Task: estimate the GFN1-xTB (tight binding) result for B3InNP3 in Pm.
Answer: calculated band gap 0.00 eV

Q: What does PBEsol give for the potassium niobium sulfide KNbS2 in P-6m2?
A: The mean electron mass is 0.86 electron masses.

Task: estimate the PBEsol+DMFT result for the yttrium ruthenium tin germanide Y3RuSn3Ge2 in P-62m.
Answer: largest lasting moment of a d shell in the paramagnet 0.053 μB, largest instantaneous moment of a d shell 1.436 μB and mass enhancement of the quasiparticles 1.025

Q: What does rVV10 give for hexachlorobenzene (C6Cl6)?
A: The mean electron mass is 0.75 electron masses.